Computed values

transition-state theory on r2SCAN+rVV10 (no better than guessing on published processes) predicts that the initial uptake of methoxo(methyl)bis(methylcyclopentadienyl)hafnium after the inhibitor 3-hexyne (100 Pa; a full layer wherever it stays) on bare Cu(111) versus amorphous SiO2 with 4.1 OH per nm² (precursor at 10 Pa) (remark: this method missed its lab check on sticking probabilities; first steps on ideal surfaces, not a film's selectivity; one patch of a glass that a learned potential made; the reference surface relaxed to a lower form; the slab has a lower form; this approach missed its lab check on selectivity; uptake on Cu(111) is rough) has a log10 of the uptake rate on Cu(111) over that on SiO2 (250 °C) of -27.5 and a log10 of the uptake rate on Cu(111) over that on SiO2 (350 °C) of -23.5.